Calculated properties

According to PBEsol, the neutral Vac$_{\mathrm{Si}}$ defect (site 4 of 6) in NbTaTi$_2$Si$_8$ in No. 8 (24-atom cell) has an average outward relaxation of the first-neighbor shell around the defect of -0.016 Å and a largest atomic shift in the host crystal of 0.190 Å.

According to rVV10, IrO2 in P42/mnm (remark: doubtful: it includes the strain energy of another functional's geometry) has a ΔH$_f$ of -1.00 eV per atom. In the lab, IrO2 (P42/mnm) shows a formation enthalpy of -242.7 kJ/mol (298.15 K).

At the r²SCAN+rVV10 level, ferroelectric LN (11-20) (5.1 Å film) shows a calculated band-gap energy of 4.04 eV. Experiment gives bulk LiNbO3 (trigonal, R3c) a band gap of 4.0 eV.

At the PBE+D3(BJ) level, a 2D sheet of Hf$_3$S$_5$Te in No. 146 (2 layers) shows a hole effective mass m$_h$* harmonically averaged over directions of 0.252 m_0.